Computed values

Calculations on Sb diffusion along the Σ5 (310)[001] symmetric tilt grain boundary in fcc Rh with r2SCAN (remark: this method missed its lab check; may depend on the cell's width) yield a migration energy of the Sb interstitial or interstitialcy along [001] of 0.49 eV.